Simulation summary

strontium hydroxide bromide (Sr(OH)Br) (C2/m, no. 12) | r2SCAN | isochoric specific heat at 298 K: 0.429 J/(g K)
SrCrAsO6 (P312, no. 149) | r²SCAN+U | isochoric specific heat at 298 K: 0.523 J/(g K)
Cd3Te2S (P3m1, no. 156) | r²SCAN+rVV10 | isochoric specific heat at 298 K: 0.231 J/(g K)
niobium cobalt gallium antimonide (Nb2Co2GaSb) (I-42d, no. 122) | r2SCAN | isochoric specific heat at 298 K: 0.277 J/(g K)
copper(II) selenate (CuSeO4) (Pnma, no. 62) | r2SCAN | isochoric specific heat at 298 K: 0.533 J/(g K)
orthorhombic perovskite ScVO3 | r²SCAN+U | isochoric specific heat at 298 K: 0.653 J/(g K)
lithium tantalum oxide (Li2TaO3) (Fddd, no. 70) | r2SCAN | isochoric specific heat at 298 K: 0.473 J/(g K)
Sr3SiP4 (Pnma, no. 62) | r2SCAN | isochoric specific heat at 298 K: 0.437 J/(g K)